Calculated properties

Crystal  Symmetry  System  Functional  Remark  Result
Ta2C (tantalum carbide)  No. 164  Ir_C, rich limits set by the pure elements or spontaneous vacancies, ignoring other compounds  r²SCAN  not checked against measurements  solution energy (Ta-rich, Ir from bulk Ir) 4.48 eV; solution energy (C-rich, Ir from bulk Ir) 6.67 eV
IrO2 (iridium oxide)  No. 136  He at a vacancy trap on the O sublattice, He next to 5 O and 2 Ir  r²SCAN  not checked against measurements  binding energy of interstitial He to the vacancy (positive if they attract, without zero-point energy) 0.17 eV; binding energy of interstitial He to the vacancy (positive if they attract, with zero-point energy) 0.18 eV
β-ZrF4(100)  -  ligand transfer F* + SiCl4 → Cl* + SiFCl3, which hands Cl to a top Zr atom (originally bonded to 6 F; already with 2 Cl in place of as many F), 1.54 nm² cell  rev-vdW-DF2//r²SCAN+rVV10  r2SCAN+rVV10 missed its lab check on barriers; includes a rearrangement after desorption  overall barrier (largest rise from any state to a later one, desorption included) 1.54 eV
a-SiO2 with 4.1 F atoms/nm²  -  etch step (*O)SiF3 + ClF3(g) → *OClF2 + SiF4(g) (ClF3 breaking the last Si-O back bond; once the site has reacted with 2 HF), at the Si that starts bonded to F at 1.56, F at 1.57, F at 1.57 and O at 1.60 Å, whose 1.60 Å bond breaks, 1.45 nm² cell  HSE06-D3(BJ)//r²SCAN+rVV10 with a ωB97M-V cluster correction  r2SCAN+rVV10 missed its lab check on barriers; a lower path may exist; one patch of a glass that a learned potential made; one site of one small amorphous model; the surface is metastable, as it has a lower form  activation barrier (from the adsorbed state) 1.36 eV; transition-state energy (relative to the separated reactants) 1.03 eV; reverse barrier (from the adsorbed products) 0.89 eV
a shorted capacitor of polar (Pca21) HfO2 (111) between Ru(0001) electrodes  -  6 cation planes thick, hcp Ru strained to fit the film, abrupt single-domain model, polarization counted from cubic fluorite, with 1/2 O removed for each outermost cation at its top interface, polarized toward the top interface  r²SCAN+rVV10  not checked against measurements; includes any change in the interface's reconstruction  energy change from the stoichiometric interface (relative to O2 at 0 K, uncorrected) 3.90 eV per O removed
interstitial C near the interface between nitrided SiO2 and the polar faces of 4H-SiC  -  2.2 Å into the amorphous SiO2 from interface 2, the C face, (000-1), of 4H-SiC against nitrided SiO2, bonded to 1 O + 1 Si at charge +2, bonded to 1 O + 2 Si at charge -2  HISS  one site in one model; includes a wider rearrangement of the stack; not converged with the cell's size; the same calculation in HSE06 missed its lab check  transition level above valence band of 4H-SiC (+2/0) 1.25 eV
W-doped MgZnO2 (Pmc2₁), 6.25% W_Mg, 1.3×10²¹ cm⁻³  -  ordered alloy, periodic array of neutral dopants, at the undoped r2SCAN lattice, site symmetry m, no spin-orbit coupling  TASK on r²SCAN geometries  not checked against measurements  calculated band gap of the undoped host 3.779 eV
wurtzite GaN  -  N_i-B_Ga complex, charge 0, Cs symmetry, local vibrational mode: the highest of 10, an asymmetric N-N-B stretch  HSE06 at r²SCAN's lattice  -  harmonic wavenumber 1359 cm-1
gas-phase abstraction WH2Cp2 + Br → WHCp2 + HBr  -  -  ωB97M-V//ωB97X-D3(BJ)  -  Eckart tunneling factor at the highest transition state (100 °C) 1; Eckart tunneling factor at the highest transition state (200 °C) 1; Eckart tunneling factor at the highest transition state (300 °C) 1; Eckart tunneling factor at the highest transition state (400 °C) 1
Al-Hf compound Al3Hf  No. 139  unsupported 1.88-nm-thick nanosheet with (112) faces, made, D022 structure, 8 atomic layers  r²SCAN  -  density of states at the Fermi level 0.346 states/(eV atom)
hexagonal La2O3  No. 164  Y_La-Si_La complex, charge 0, spin 1/2, about Cs symmetry, nucleus: La with 7 O at 2.37 to 2.75 Å, 7.0 Å from the atom with the most spin  HSE  this charge is never the stable one; the isotropic part lacks core polarization  principal ¹³⁹La hyperfine value (smallest in size) 11.7 MHz; principal ¹³⁹La hyperfine value (middle in size) 12.3 MHz; principal ¹³⁹La hyperfine value (largest in size) 12.7 MHz
a Si dangling bond (backed by two Si and one Ge) near the interface of SiO2 on Si0.75Ge0.25(110) strained to Si  -  0.8 Å into the Si0.75Ge0.25 from interface 2, total charge 0, reaction: Si-H → bare Si + H in a nearby bond  HSE  one path at one site in one model; the climb out of an intermediate well exceeds this barrier; more than one step, with one saddle converged; the products have a lower arrangement; this method missed its lab check  reverse barrier 0.64 eV
the reactant complex of the gas-phase oxidative addition Ru(tmm)(CO)2 + Cl2 → Ru(tmm)Cl2(CO)2  -  singlet; tmm: trimethylenemethane  PW6B95-D3(BJ)//ωB97X-D3(BJ)  not checked against measurements  enthalpy at 298 K relative to the separated reactants -65.9 kJ/mol
bare W(110)  -  ordered monolayer of the carboxylic acid C8H8O2 (R-COOH → RCOO* + ½ H2, R = benzyl), 4.72 molecules per nm², 2 per cell  optB88-vdW on rev-vdW-DF2 geometries  this kind of calculation missed its lab check; such changes were mostly too negative; noisy by about 0.05 eV; a carboxylate has bent over, and binds through its carbon too  change in work function on coating -1.41 eV
monoclinic HfO2  -  Si_Hf-F_O complex, charge 0, spin 1/2, on the O site with 3 Hf at a mean 2.08 Å, about C1 symmetry, nucleus: O with 1 Si at 1.68 Å and 2 Hf at 2.10 to 2.18 Å, 1.68 Å from the atom with the most spin  HSE  -  isotropic ¹⁷O hyperfine coupling a -47.0 MHz; axial ¹⁷O hyperfine coupling b (A∥ = a + 2b) -7.96 MHz; quadrupole coupling eQVzz/h of ¹⁷O -3.15 MHz; field-gradient asymmetry η 0.44; net spin on the atom (in its Voronoi cell) 0.049 electrons; net s spin on the atom (in its PAW sphere) 0.005 electrons
intermediate species in the vapor-phase ligand exchange of ReF6 with Al(CH3)2Cl producing ReClF5 and Al(CH3)2F  -  doublet, with both the old and the new bonds  r²SCAN-D4//ωB97X-D3(BJ)  not checked against measurements; strong spin-orbit coupling is left out  enthalpy at 298 K relative to the separated reactants -31.7 kJ/mol
CH3CH2I(ads) → CH2CH2I(ads) + H(ads) on Mo(110) at a CO precoverage of 10.7 nm⁻²  -  1.12 nm² cell  optB88-vdW//rev-vdW-DF2  the same calculation in rev-vdW-DF2 missed its lab check on clean surfaces' barriers; the barrier may be too high, as the path starts above the reactants' lowest state; the clean surface's value is doubtful; further bonds break past the saddle  energy of the transition state less that on the clean surface, both relative to the gas 2.20 eV
diamond cubic Si  Fd-3m  Te on Si's site next to Te on Si's site, net spin 1 μB at charge +1 and 0 μB at charge 0  DD-r²SCAN  depends on the cell's size; such values missed their lab check  vertical emission energy if radiative (electron capture at charge +1) 0.12 eV; vertical photoionization energy (electron release from charge 0) 0.15 eV; vertical emission energy if radiative (hole capture at charge 0) 1.00 eV; vertical photoionization energy (hole release from charge +1) 1.03 eV
H interstitial (H_i) near the interface, o-HfO2(100) on a-Al2O3  -  3.6 Å into the amorphous Al2O3 from interface 1, bonded to 1 O at charge +1, bonded to 2 Al at charge -1, Fermi level at the VBM of orthorhombic HfO2, against H2 molecules  HISS  one site in one model; not checked against measurements  formation energy (charge 0) 2.62 eV; formation energy (charge -1) 5.65 eV
transition state of the gas-phase protolysis Si(CH3)3(N(CH3)2) + CH3CH2OH → Si(CH3)2(N(CH3)2)(OCH2CH3) + CH4  -  singlet path  ωB97X-D3(BJ)  -  H-C distance (forming bond) 1.50 Å; H-C Mayer bond order (forming bond) 0.36
BAs (F-43m) with Mg replacing 1.56% of the B atoms (5.7×10²⁰ cm⁻³)  -  periodic array of neutral dopants, at the undoped r2SCAN lattice, no spin-orbit coupling  r²SCAN  not checked against measurements  Fermi level below the valence band edge (undoped host with as many holes in rigid bands) 0.252 eV; density of states at the Fermi level (undoped host with as many holes in rigid bands) 3.5e+21 per eV per cm³
h-BN  P63/mmc  O on N's site next to a vacancy of B, at the measured lattice, charge -1, spin 1/2, about C2v symmetry, nucleus: B with 3 N at 1.44 to 1.46 Å, 3.8 Å from the atom with the most spin, mean of 2 alike  HSE  in a test radical the isotropic part was over 25% off the all-electron value  isotropic ¹¹B hyperfine coupling a 5.19 MHz; axial ¹¹B hyperfine coupling b (A∥ = a + 2b) 0.71 MHz
TaN(001)/a-HfO2/TaN(001) MIM structure with 4.8 added oxygen atoms per nm²  -  Ta atom (bonded to 1 H at 1.78 Å, 2 O at 2.03 to 2.10 Å and 5 N at 2.25 to 2.44 Å; bonded to the added H; 0.5 Å outside the electrode's outer plane) at interstitial H (1.8 Å into the amorphous HfO2 from the electrode's outer plane) in a stack  PBEsol ΔSCF on r²SCAN geometries  atoms' shifts narrowly missed their lab check; one small model of the interface; the stack has a lower, rebuilt form  difference of the Ta 4f binding energy from that of gaseous TaF5 (the solid's counted from the Fermi level, and the gas's from the vacuum level) -10.47 eV; core-level Ta 4f binding-energy shift (relative to the mean line inside the electrode without the defect) 0.92 eV; initial-state part of the Ta 4f shift (relative to the mean line inside the electrode without the defect) 0.81 eV; final-state (screening) part of the Ta 4f shift (relative to the mean line inside the electrode without the defect) 0.11 eV
Si-Si bond breaking in SiH(OH)-Si by F⁻/NH4⁺ in water, edge site, ten-atom Si cage with H termination, (100)-face cluster model  -  3 further explicit waters, etchant at 1 mol/L, its parts already together, associative path  B3LYP-D4/C-PCM  this method missed its lab check; B3LYP-D4 and ωB97M-V disagree, so the saddle may be misplaced  Gibbs energy rise at 25 °C (between the two points that set ωB97M-V's barrier) 73.0 kJ/mol
SiH2I2 on θ-TaN(0001) carrying a complete NH overlayer in the lattice sites of the next N layer  -  coverage 1.12 per nm², intact  r²SCAN+rVV10  an idealized termination; at best metastable, as a reacted form is lower in r2SCAN+rVV10  deformation energy of the surface 0.01 eV; deformation energy of the adsorbate 0.00 eV; interaction energy of the deformed adsorbate and surface -0.49 eV; nonlocal dispersion term of the adsorption energy -0.38 eV; zero-point energy change on adsorption 0.01 eV; highest harmonic wavenumber of the adsorbate 2253 cm-1
(100)-oriented orthorhombic Hf0.5Zr0.5O2 on amorphous SiO2  -  O vacancy (charge 0; 5.7 Å into the amorphous SiO2 from the interface; nearest its centre are Si at 1.4 Å, Si at 1.4 Å and O at 2.3 Å) in a stack  PBEsol on HSE06 geometries  atoms' shifts narrowly missed their lab check; one small model of the interface; the alloy is an ordered stand-in  initial-state O 1s binding-energy shift caused by the defect (one atom 2.7 Å from the defect's centre, the higher in value of 2 sorts there) 0.16 eV; initial-state Si 2p binding-energy shift caused by the defect (one atom 3.2 Å from the defect's centre) -0.12 eV; initial-state Si 2p binding-energy shift caused by the defect (one atom 3.3 Å from the defect's centre) 0.02 eV; initial-state O 1s binding-energy shift caused by the defect (one atom 3.5 Å from the defect's centre) 0.08 eV; initial-state Si 2p binding-energy shift caused by the defect (one atom 3.6 Å from the defect's centre, the lower in value of 2 sorts there) 0.00 eV; initial-state Si 2p binding-energy shift caused by the defect (one atom 3.6 Å from the defect's centre, the higher in value of 2 sorts there) 0.12 eV
Hf(OH)3F + H2O → Hf(OH)4 + HF (gas-phase protonolysis)  -  -  transition-state theory with Eckart tunneling on ωB97M-V//ωB97X-D3(BJ)  this method missed its lab check on rates  log10 of the rate constant in cm³ molecule⁻¹ s⁻¹ (100 °C, high-pressure limit) -16.7; log10 of the rate constant in cm³ molecule⁻¹ s⁻¹ (200 °C, high-pressure limit) -15.3; log10 of the rate constant in cm³ molecule⁻¹ s⁻¹ (300 °C, high-pressure limit) -14.6; log10 of the rate constant in cm³ molecule⁻¹ s⁻¹ (400 °C, high-pressure limit) -14.3
gas-phase ligand exchange Ru(acac)2(CO)2 + AlH3 → RuH(acac)(CO)2 + AlH2(acac)  -  acac: acetylacetonate  ωB97M-V//ωB97X-D3(BJ) (ωB97X-V for some structures)  -  Eckart tunneling factor at the highest transition state (100 °C) 1; Eckart tunneling factor at the highest transition state (200 °C) 1; Eckart tunneling factor at the highest transition state (300 °C) 1; Eckart tunneling factor at the highest transition state (400 °C) 1
hydroxylated α-Al2O3(0001) (15.3 bridging OH/nm²)  -  C atom (in C6H16HfN2; bonded to 3 H and N; one of 2 alike) of the adsorbed product of the step O-H* + O-Hf(NEtMe)3* → (O)2Hf(NEtMe)2* + HNEtMe (earlier: Hf(NEtMe)4 binds at O-H and loses NEtMe as HNEtMe), coverage 0.73 per nm²  r²SCAN ΔSCF on r²SCAN+rVV10 geometries  not checked against measurements; the product may have lower forms  core-level C 1s binding-energy shift (relative to C bonded to 3 H and N in gaseous Hf(NEtMe)4, a mean over 4 such atoms) -1.14 eV; initial-state part of the C 1s shift (relative to C bonded to 3 H and N in gaseous Hf(NEtMe)4, a mean over 4 such atoms) -0.49 eV; final-state (screening) part of the C 1s shift (relative to C bonded to 3 H and N in gaseous Hf(NEtMe)4, a mean over 4 such atoms) -0.65 eV
(010) surface of fluorinated β-Ga2O3, 11.6 F atoms/nm²  -  reaction Ga* + 3 F* + 3 NH3(g) → Ga vacancy + Ga(NH2)3(g) + 3 HF(g) at a top Ga atom (originally bonded to 3 F and 2 O), 1.37 nm² cell  rev-vdW-DF2//r²SCAN+rVV10  r2SCAN+rVV10 missed its lab check on which materials etch; the surface is metastable, as it has a lower form  overall reaction energy per atom removed 5.33 eV
amorphous indium gallium zinc oxide with an atomic ratio of In:Ga:Zn = 2:1:3  -  O atom (bonded to 2 Ga and 1 Zn at 1.82 to 1.97 Å), defect-free, quenched sample 6  r²SCAN  such values missed their lab check; a learned potential made the glass  quadrupole coupling C_Q of ¹⁷O 5.30 MHz; field-gradient asymmetry η 0.43
conversion of aqueous [Ba(H2O)9]²⁺ to [Ba(C2H3O2)(H2O)8]⁺ by uptake of C2H3O2⁻ and loss of H2O  -  ligand, in any protonation state: acetate  ωB97M-V/C-PCM//B3LYP-D4 with no outer waters  the same calculation in ωB97M-V/SMD missed its lab check  log10 of the binding constant at 25 °C 5.8